Computed values

Q: What does HSE06 give for a Ge vacancy with added 4 H near the interface of pseudomorphic Si0.5Ge0.5 on Si(001) (3.5 Å into the Si0.5Ge0.5 from interface 1) (remark: one site in one model; shallow levels aren't counted)?
A: The charge state stable throughout the band gap of Si$_{0.5}$Ge$_{0.5}$ is 0.00 e.

Task: estimate the r2SCAN result for a Si dangling bond (backed by two Si and one Ge, a centre of the Pb family) with added OH near the interface of SiO2 on Si0.5Ge0.5(001) strained to Si (0.9 Å into the Si0.5Ge0.5 from interface 1) (remark: one site in one model; shallow levels aren't counted; a lower structure may be missing; includes a wider rearrangement of the stack).
Answer: charge state stable throughout the band gap of Si$_{0.5}$Ge$_{0.5}$ 0.00 e